tetragonal Y-Mg-In compound Y₅MgIn₄ (P4/mmm)
functional: r²SCAN
imaginary part of the interband dielectric function at 3 eV: 12
imaginary part of the interband dielectric function at 5 eV: 5.3

tetragonal Ta-Mn-Al compound TaMn₂Al₅ (I4/mmm)
functional: r²SCAN
imaginary part of the interband dielectric function at 0.5 eV: 41
imaginary part of the interband dielectric function at 0.75 eV: 37
imaginary part of the interband dielectric function at 1 eV: 32
imaginary part of the interband dielectric function at 1.25 eV: 30
imaginary part of the interband dielectric function at 1.5 eV: 28
imaginary part of the interband dielectric function at 2 eV: 24